Computed values

Compound  Functional  Remark  ΔE for adatom–surface atom exchange [eV]
vanadium adatom on iron (100)  RPBE  functionals disagree on its spin  -0.323
Cu monomer on Al(111) with a quarter of the first-layer atoms replaced by Sn  r²SCAN+rVV10  the adatom is metastable, as it's lower once it enters or rearranges the surface; the added element's arrangement is assumed  -0.738
Co monomer on Ta(110) with a quarter of the first-layer atoms replaced by Mo  r²SCAN+rVV10  functionals disagree on its spin; the added element's arrangement is assumed  0.627